Calculations on I-43d Bi4Si3O12(110) grown on Cmcm BaPdS2(010) with r²SCAN+rVV10 with HSE06 band edges yield a valence offset (film less substrate) of -2.41 eV.

Calculations on P6_3/mmc SrIn2P2(0001) grown on I-42d AgInSe2(110) with r²SCAN+rVV10 with HSE06 band edges yield a valence offset (film less substrate) of 0.63 eV and a conduction offset (film less substrate) of 0.75 eV.

Calculations on Cmc2_1 Rb2Se3(010) grown on Fd-3m Co3O4(100) with r²SCAN+rVV10 with HSE06 band edges yield a valence offset (film less substrate) of 0.38 eV and a conduction offset (film less substrate) of -1.27 eV.

With r²SCAN+rVV10 with HSE06 band edges, we obtain for I4_1/amd ZrSiO4(100) grown on C2/c Y2SiO5(10-1) a valence offset (film less substrate) of -0.19 eV and a conduction offset (film less substrate) of -0.26 eV.